{"compound": "RbAgSeTe2", "space_group": "C2/c", "method": "HSE", "remark": "doubtful", "computed Eg (direct) [eV]": 0.510}
{"compound": "Au4Pd3", "space_group": "I4/mmm", "method": "GGA-PBEsol", "volumetric mass density [g/cm3]": 16.50, "mean nearest-neighbour distance [Å]": 2.786, "lattice parameter along the a axis [Å]": 2.828, "lattice parameter c [Å]": 27.86, "mean radius of the first coordination shell around the palladium site [Å]": 2.853}
{"compound": "Ca2PtPd", "space_group": "P4/mmm", "method": "HSE", "electronic density of states near the Fermi level (within about 0.2 eV) [states/eV per atom]": 0.228, "average Fermi velocity [10⁵ m/s]": 8.303, "Hill shear modulus [GPa]": 26.39, "E_VRH [GPa]": 69.63, "C11 [GPa]": 102.7, "C12 [GPa]": 53.39}
{"compound": "Pt2AuCu2", "space_group": "C2/m", "method": "BEEF-vdW", "electronic density of states near the Fermi level (within about 0.4 eV) [states/eV per atom]": 0.645}